We ran r2SCAN molecular dynamics on one impact of a neutral 50 eV Ar atom on bare Cu(111) (incident at 30° from the normal, on a line that passes 0.44 Å from Cu at the top and 1.77 Å from Cu at the top, slab at 0 K, depths below the host's highest atom, negative above it) (remark: one trajectory, not a mean) and found that its nearest-neighbor distance dNN of the projectile at 0.8 fs is 4.02 Å, its nearest-neighbor distance dNN of the projectile at 5 fs is 3.55 Å, its nearest-neighbor distance dNN of the projectile at 9.2 fs is 3.00 Å, its nearest-neighbor distance dNN of the projectile at 13.4 fs is 2.36 Å, its nearest-neighbor distance dNN of the projectile at 17.7 fs is 1.74 Å and its nearest-neighbor distance dNN of the projectile at 22.5 fs is 1.26 Å.